When a surface O atom (bonded to Y, and to Ti of the adsorbate; 0.8 Å above the adsorbate-free surface's top heavy atom) beside the adsorbed product of the step O-H* + TiCl4 → O-TiCl3* + HCl on hydroxylated bixbyite Y2O3(111), with 3.1 bridging OH per nm² (coverage 0.52 per nm²) is calculated with r2SCAN+rVV10 (remark: the product may have lower forms), the bond length O-Y is 2.31 Å and the bond length O-Ti (to the adsorbate) is 1.67 Å.